First-principles data

Calculations on gaseous CuCp(NCMe) (name: (acetonitrile)(cyclopentadienyl)copper) with ωB97M-V//ωB97X-D3(BJ) yield a contribution of nitrogen 2p atomic orbitals to the molecular orbital holding the excess electron in the rearranged anion of 52 %, a contribution of carbon 2p atomic orbitals to the molecular orbital holding the excess electron in the rearranged anion of 18 %, a contribution of copper 4s atomic orbitals to the molecular orbital holding the excess electron in the rearranged anion of 16 %, a contribution of carbon 2s atomic orbitals to the molecular orbital holding the excess electron in the rearranged anion of 7 % and an RMS radius of the excess-electron orbital in the rearranged anion of 1.8 Å.
With ωB97M-V//ωB97X-D3(BJ), we obtain for gaseous ScCl3(NCMe) (name: (acetonitrile)trichloroscandium) a contribution of nitrogen 2p atomic orbitals to the molecular orbital holding the excess electron in the rearranged anion of 35 %, a contribution of carbon 2p atomic orbitals to the molecular orbital holding the excess electron in the rearranged anion of 25 %, a contribution of scandium 3d atomic orbitals to the molecular orbital holding the excess electron in the rearranged anion of 13 %, a contribution of carbon 2s atomic orbitals to the molecular orbital holding the excess electron in the rearranged anion of 6 %, a contribution of chlorine 3p atomic orbitals to the molecular orbital holding the excess electron in the rearranged anion of 6 % and an excess-electron orbital weight outside the occupied shells of the isolated atoms (rearranged anion) of 11 %.